Calculations on the Mn_Sn defect in tetragonal rutile tin dioxide (charge -1, spin 2, about C2h symmetry, nucleus: Sn with 6 O at 2.06 to 2.10 Å, 3.66 Å from the atom with the most spin, mean of 2 alike) with HSE06 hybrid DFT (remark: the isotropic part lacks core polarization) yield a principal ¹¹⁹Sn hyperfine value (smallest in size) of -18.3 MHz, a principal ¹¹⁹Sn hyperfine value (middle in size) of -18.6 MHz and a principal ¹¹⁹Sn hyperfine value (largest in size) of -20.8 MHz.